Formula; Symmetry; Case; Functional; Density of states within about 0.2 eV of the Fermi level [states/eV per atom]
PtCo2Te6; P-31m; (11-20)-oriented surface, thickness t = 13.4 Å; HSE06; 0.526